Calculated properties

Q: What does r2SCAN give for a neutral rubidium vacancy in ordered Rb0.5K1.5AuSb (Pm) (pure-element reservoirs, 32-atom supercell) (remark: doubtful: it includes the strain energy of another functional's geometry)?
A: The formation energy is 1.61 eV.

Q: What does PBEsol give for the (11-20) CoNiW2P4 surface (P-3m1) (film thickness 8.2 Å)?
A: The density of states N(E) averaged over approximately EF ± 0.2 eV is 0.585 states/eV per atom.

Task: estimate the r2SCAN+rVV10 result for Zr substituting for Ti in Hf2Nb2TiC5 (R3m) (1 in 4).
Answer: density of states N(E) averaged over approximately EF ± 0.4 eV 0.271 states/eV per atom

Task: estimate the HSE06 result for Sr2NiH5 (I4mm).
Answer: density of states N(E) averaged over approximately EF ± 0.2 eV 0.176 states/eV per atom

Task: estimate the PBEsol result for cadmium incorporated on the tin sublattice (10-fold site) in Ti7Sn4 (C2/m) (1 of 12 replaced).
Answer: density of states N(E) averaged over approximately EF ± 0.4 eV 1.044 states/eV per atom

Task: estimate the HSEsol result for ZnGaNO (Pmc2_1).
Answer: mean atomic volume 11.4 Å^3/atom

Q: What does r2SCAN give for Mg16C16GeN31 (R3m)?
A: The highest spin magnetic moment among all atomic sites is 0.094 Bohr magnetons.

Q: What does LDA give for the (11-20) W2TiSiC4 surface (P3m1) (film thickness 8.0 Å)?
A: The ionization potential is 4.61 eV.